First-principles data

crystal & space group & method & result \\
\hline
C4H14Br4N2Sn & P21/c & r²SCAN+rVV10 & computed band gap 2.98 eV \\
Ca3Te2S & P-3m1 & r²SCAN+rVV10 & band gap pressure coefficient -66.2 meV/GPa; computed change in band gap per unit volumetric strain 3.13 eV; computed hydrostatic deformation potential of the lowest direct gap (dE/d ln V) 1.83 eV; B 47.3 GPa \\
ZnNpF6·3H2O & C2/c & r²SCAN shifted to the HSE06 gap & refractive index n along [010] at λ = 589 nm 1.53; 589 nm refractive index for polarization 28° off the c-axis 1.55; principal refractive index at 589 nm (30° from a) 1.57 \\
Pr21Fe8C12Bi7 & Fm-3m & DFT-r2SCAN & stiffness matrix element C11 121 GPa; stiffness matrix element C12 40.1 GPa; stiffness matrix element C44 47.9 GPa \\